| Formula | System | Theory | Remark | Result |
|---|---|---|---|---|
| α-cristobalite SiO2(101) with 4.9 single silanols per nm² | reaction BuSH → SBu* + H* (by S-H scission, opening one of the surface's Si-O bonds; BuSH = butanethiol), 1.63 nm² cell | HSE06-D3(BJ)//r²SCAN+rVV10 | r2SCAN+rVV10 missed its lab check on barriers | activation barrier relative to the adsorbed state 1.89 eV; E$_{TS}$ relative to the separated reactants 1.12 eV |
| H-terminated Si(001)-(2×1) under +3.0% biaxial strain | reaction H* + H* → H2(g) (recombinative desorption; both atoms leave one Si atom) with both atoms from the first of two neighbouring top atoms that aren't dimerised (SiH-H and SiH-H), 2.51 nm² supercell | HSE06-D3(BJ)//r²SCAN+rVV10 | r2SCAN+rVV10 missed its lab check on barriers; the saddle may be that of another motion | activation energy E$_{a}$ 1.90 eV; backward barrier from the adsorbed products 0.05 eV |
| bare wz-ZnO(10$\bar{1}$0) | ligand transfer O* + CCl4 → O-CCl3* + Cl*, which hands Cl to a top Zn atom (originally bonded to 3 O), 1.34 nm² supercell | RPBE//r²SCAN+rVV10 | not checked against measurements | E$_{a}$ from the adsorbed state 0.75 eV; transition state energy with respect to the separated reactants 0.92 eV; overall barrier (largest rise from any state to a later one) 0.92 eV |
| amorphous Al$_{2}$O$_{3}$ with 7.2×10¹⁴ OH/cm² | reaction AsH3 → AsH2* + H* (with the H going to the surface's O), surface cell area 1.11 nm² | rev-vdW-DF2//r²SCAN+rVV10 | r2SCAN+rVV10 missed its lab check on barriers; a lower path may exist; one patch of a glass that a learned potential made; the slab has a lower form | activation barrier relative to the adsorbed state 1.25 eV; E$_{TS}$ relative to the separated reactants 0.91 eV |
| H-terminated Si(001)-(2×1) | reaction H* + H* → H2(g) (recombinative desorption) at neighbouring atoms of two dimers in one row (Ge-H and Ge-H), 2.36 nm² supercell | RPBE//r²SCAN+rVV10 | r2SCAN+rVV10 missed its lab check on barriers | activation energy E$_{a}$ 1.41 eV; backward barrier from the adsorbed products -0.02 eV; energetic span of the reaction path, desorption included (largest rise from any state to a later one) 1.43 eV |
| otherwise H-covered Ge(001)-2×1 | reaction BH3(g) → BH2* + H* (dissociative adsorption) at the two atoms of one dimer (bare Ge and bare Ge), 2.56 nm² cell | RPBE//r²SCAN+rVV10 | r2SCAN+rVV10 missed its lab check on barriers | E$_{a}$ from the adsorbed state 0.12 eV; E$_{TS}$ relative to separated reactants -0.82 eV |
| clean Si(001)-2×1, with one C atom in the nearest like top site that isn't bonded to the site | reaction AsH3(g) → AsH2* + H* (dissociative adsorption) at the two atoms of one dimer (bare Si and bare Si), 2.36 nm² cell | rev-vdW-DF2//r²SCAN+rVV10 | r2SCAN+rVV10 missed its lab check on barriers | E$_{a}$ from the adsorbed state 0.57 eV; E$_{TS}$ relative to separated reactants -0.26 eV; E$_{a}$,rev 2.04 eV |
| hydroxylated β-Ga2O3(010), with 5.8 terminal OH and 5.8 bridging OH per nm² | reaction O-H* + MoO2Cl2 → O-MoO2Cl* + HCl (first ligand exchange), 1.37 nm² cell | ωB97M-V//r²SCAN+rVV10 | r2SCAN+rVV10 missed its lab check on barriers; a higher saddle may lie on the way | E$_{a}$ from the adsorbed state 1.25 eV; E$_{TS}$ relative to separated reactants -0.50 eV; backward barrier from the adsorbed products 0.78 eV |
| β-Si$_{3}$N$_{4}$(0001) slab capped with 6.0 OH/nm² and 6.0 NH/nm² | etch step (*N)2(*NH)SiF + HF(g) → (*N)2SiF2···*NH2 (HF adding across the Si-N back bond (to *NH), with a neighbouring group of the surface as the proton's relay), cell area 1.50 nm² | HSE06-D3(BJ)//r²SCAN+rVV10 with a CCSD(T) cluster correction | r2SCAN+rVV10 missed its lab check on barriers; the surface is metastable, as it has a lower form | E$_{a}$ (from the adsorbed state) 1.44 eV; TS energy relative to isolated reactants 0.94 eV; E$_{a}$,rev 0.55 eV |
| clean Si(001)-2×1 having a lone phosphorus atom in the subsurface position just under the site | reaction SiH4(g) → SiH3* + H* (dissociative adsorption) at the two atoms of one dimer (bare Si and bare Si), 2.36 nm² supercell | r²SCAN+rVV10 | this method missed its lab check on barriers | E$_{a}$ from the adsorbed state 0.24 eV; E$_{TS}$ relative to separated reactants -0.13 eV; E$_{a}$,rev 2.21 eV; overall energy barrier (largest rise from any state to a later one) 0.24 eV |
| hydrogenated amorphous SiCN with 39 atomic percent hydrogen (simulated as Si$_{36}$N$_{22}$C$_{28}$H$_{54}$) | reaction Si-CH3 + NH3 → Si-NH2 + CH4 of one molecule with one Si-CH3 bond, typical-bond average, N = 3 | r²SCAN+rVV10 | barely checked against measurements; the glass is a bond-switching model; probably about 0.2 eV too low, to judge by coupled cluster on molecules; at some sites it includes the molecule's move from another atom, where it may react more easily | transition-state energy above the molecule's lowest state beside the bond 1.34 eV |
| AlN(10$\bar{1}$0) passivated with NH$_{2}$ on Al and H on N, one on each top-layer atom | reaction N-H* + N-AlMeCl* → (N)2AlCl* + CH4 (later ligand exchange; following N-H* + AlMe2Cl → N-AlMeCl* + CH4; the grafted Al is bonded to one N and one NH2 of the surface), 0.93 nm² supercell | RPBE//r²SCAN+rVV10 | r2SCAN+rVV10 missed its lab check on barriers; may be largely strain | activation energy E$_{a}$ 1.50 eV; backward barrier from the adsorbed products 1.46 eV |
| hydroxylated monoclinic HfO2(-111), with 2.3 terminal OH and 2.3 bridging OH per nm² | reaction O-H* + Ta(NMe2)5 → O-Ta(NMe2)4* + HNMe2 (first ligand exchange), 1.31 nm² cell | RPBE//r²SCAN+rVV10 | r2SCAN+rVV10 missed its lab check on barriers; a barrierless path may exist | E$_{a}$ from the adsorbed state 0.17 eV; E$_{TS}$ relative to separated reactants 1.39 eV; backward barrier from the adsorbed products 0.77 eV; energetic span of the reaction path, desorption included (largest rise from any state to a later one) 1.39 eV |
| Cu$_{2}$O(100) with 5.6×10¹⁴ cm⁻² bridging OH (copper native oxide model) | reaction MoOF4 → MoOF3* + F*, surface cell area 1.43 nm² | rev-vdW-DF2//r²SCAN+rVV10 | r2SCAN+rVV10 missed its lab check on barriers; a lower path may exist; an electron probably moves on adsorption | activation barrier relative to the adsorbed state 1.12 eV |
| bare Ru(0001) surface | reaction Ni(CO)4 → Ni(CO)3* + CO* (dissociative adsorption), 1.01 nm² supercell | r²SCAN+rVV10 | this method missed its lab check on barriers; a higher saddle may lie on the way; a lower path may exist; other bonds change too | activation energy relative to the initial point of the path 0.02 eV; E$_{TS}$ relative to separated reactants -4.22 eV; E$_{a}$,rev 0.02 eV |
| a-ZrSiO$_{4}$ | reaction Si-O + H2O → Si-OH + H-O of one molecule with one Si-O bond, attack on Si in one SiO4 unit, breaking a representative 1.58 Å bond to the O that bridges 1 Si and 1 Zr at 140° | r²SCAN+rVV10 | barely checked against measurements; a learned potential made the glass; other bonds change too; probably about 0.2 eV too low, to judge by coupled cluster on molecules; the search is unsure in glasses with a metal; includes the molecule's move from another atom, where it may react more easily; the attacked bond doesn't fully break | transition-state energy above the molecule's lowest state beside the bond 2.10 eV |
| clean TiN (100) facet | reaction RuCp2 → Ru(C5H5)* + C5H5* (RuCp2 = bis(cyclopentadienyl)ruthenium), surface cell area 1.16 nm² | optB88-vdW//r²SCAN+rVV10 | r2SCAN+rVV10 missed its lab check on barriers; a structure isn't fully relaxed | activation barrier relative to the adsorbed state 2.09 eV; E$_{TS}$ relative to the separated reactants 1.34 eV |